DFT results

Compound; Symmetry; Case; Method; Remark; Result
AlB2-type molybdenum diboride; -; -; PBEsol+DMFT; -; "largest lasting magnetic moment of any d shell in the paramagnetic regime 0.148 μB; max. instantaneous d moment 1.745 μB; m*/m_band 1.134"
CaCuFeGe₂; I-4m2, #119; +2.4% (001) biaxial strain; PBEsol+DMFT; not the ground state; "largest lasting magnetic moment of any d shell in the paramagnetic regime 1.622 μB; max. instantaneous d moment 2.193 μB"